* Zr4CN3 (C2/m, No. 12): r²SCAN average distance between Zr and its 6 nearest neighbours 2.310 Å
* Zr2S2SeTe (Cm): r²SCAN+D3(BJ) average distance between Zr and its 6 nearest neighbours 2.680 Å
* RbLaHfZrO6 (Cm, No. 8), SL with (m, n) = (1, 1): PBE average distance between Zr and its 6 nearest neighbours 2.106 Å, average distance between Hf and its 6 nearest neighbours 2.092 Å
* ZrTiMo2N4 (Pmm2), 2 + 2 superlattice: LDA average distance between Zr and its 6 nearest neighbours 2.228 Å
* ZrNbHfCN2 (Pmmn, No. 59), SL with (m, n) = (2, 2): PBE average distance between Zr and its 6 nearest neighbours 2.286 Å